Computed values

- InGaZnO4 in the amorphous phase, 96 O atoms, defect-free, quenched sample 4: r²SCAN (remark: not checked against measurements; a learned potential made the glass) std dev of initial-state ΔBE(O 1s) over atomic sites 0.39 eV, minimum minus mean O 1s binding energy in the initial-state approximation -0.88 eV, highest initial-state O 1s core-level shift (CLS) with respect to the atoms' mean binding energy 1.13 eV
- near-interface V_O, a-Al2O3 on bixbyite In2O3(001), 2.5 Å into the bixbyite In2O3 from interface 2, total charge 0, reaction: the O vacancy + H2 → 2 H on its cations: HISS + transition-state theory with a kT/h prefactor (remark: one path at one site in one model; not checked against measurements) decadic logarithm of the forward rate constant in 1/s, corrected for zero-point energy, at 125 °C 10.4, decadic logarithm of the forward rate constant in 1/s, corrected for zero-point energy, at 400 °C 11.7, log10 k_−1 (k_−1 in s⁻¹, reverse step, ZPE-corrected) at 125 °C -6.8, log10 k_−1 (k_−1 in s⁻¹, reverse step, ZPE-corrected) at 400 °C 1.5
- W (110), bare, reaction SiH3(NiPr2) → SiH2(NiPr2)* + H* (SiH3(NiPr2) = (diisopropylamino)silane) at a full inhibitor layer of aniline (bound by aniline → C6H6N* + ½ H2; 2.0 per nm²), 1.48 nm² cell: optB88-vdW//r2SCAN+rVV10 (remark: not checked against measurements) transition-state energy relative to the separated reactants -3.07 eV, activation energy Ea referenced to the adsorbed state 0.02 eV, final-state energy with products adsorbed, relative to reactants at infinite separation -3.41 eV
- O substituting for one Sc atom at a depth of 2.6 Å in Sc-terminated ScSi(010), axes c < a < b, O relaxes off the site: RPBE on rescaled rev-vdW-DF2 geometries (remark: the same calculation in rev-vdW-DF2 missed its lab check on pure metals) E_f(O_Sc) referenced to H2O(g) − H2(g) and solid Sc 2.35 eV, E_segr from a like site at 4.8 Å depth to this site (negative if exothermic) -0.18 eV